Within PBEsol with the coupling to phonons, cubic CaPb3 [Pm-3m, no. 221] is found to have a Sommerfeld coefficient γ of 4.25 mJ/(mol K²).

Within DFT-r2SCAN, hexagonal Ca2Cu2P2H [P-6m2, no. 187] is found to have a density of 4.02 g/cm³, an energy above competing phases of 19 meV/atom, a cohesive energy of 3.84 eV/atom and a states at Fermi level of 0.27 per eV per atom.

Ti(SCN)2Cl2 [P-1] was studied in r2SCAN+D4, where its static dielectric constant equals 22.4.

Li2CaTa2O7 [I4/mmm] was studied in DFT-HSE06, where its net magnetic moment equals 0.00 μB/atom.

hexagonal Rh2Te3 [P6_322, no. 182] was studied in DFT-r2SCAN, where its density equals 8.47 g/cm³, its energy above competing phases equals 103 meV/atom, its cohesive energy equals 3.88 eV/atom and its states at Fermi level equals 0.62 per eV per atom.

Within a calculation of effective masses (r2SCAN on HSE06+D3's structure, without spin-orbit coupling), PdSiS3 [Pmma] is found to have a distance from the holes' edge to the other spin's of 0.00 eV.

Within DD-RSH-CAM with spin-orbit coupling, tetragonal ordered TlI0.5Cl0.5 [P4/mmm, no. 123] is found to have a calculated band gap of 1.84 eV.

Within DFT-r2SCAN, Y2RuIn [P4/mmm] is found to have a mean ε2 of the transitions between bands from 800 to 2500 nm of 24.2, a mean absorption of a small sphere in water from 700 to 1350 nm of 5.7 μm² per μm³ and a mean absorption of a small sphere in water from 400 to 700 nm of 15.4 μm² per μm³.

Within DFT-HSE06, orthorhombic IrSbS [Pmn2_1, no. 31] is found to have a calculated least direct gap of 1.77 eV.

Within r2SCAN, from the Fermi surface, SrPd3B2 [P6/mmm] is found to have a mean plasma frequency of 4.49 eV.

Within r2SCAN+rVV10, matlockite-type SrIF is found to have a density of 4.90 g/cm³, an energy above competing phases of -61 meV/atom and a cohesive energy of 4.60 eV/atom.

Within time-dependent LDA, rhombohedral MoB3 [R-3m, no. 166] is found to have a main peak of electron energy loss by TDDFT of 24.5 eV.

Within DFT-r2SCAN, tetragonal FrLaO2 [I-42d, no. 122] (remark: without LO-TO splitting) is found to have a highest zone-center phonon frequency of 604 cm-1.

Within DFT-PBEsol, orthorhombic Ba2BiSb2 [Immm, no. 71] is found to have a formation energy of -0.89 eV/atom.

Within DFT-HSE06, SrMg5As4 [P2/m] is found to have a calculated band gap of 1.83 eV.

Within DFT-r2SCAN, Ca3Rh2O6 [C2/m] is found to have a density of 4.84 g/cm³, an energy above competing phases of 45 meV/atom and a cohesive energy of 5.29 eV/atom.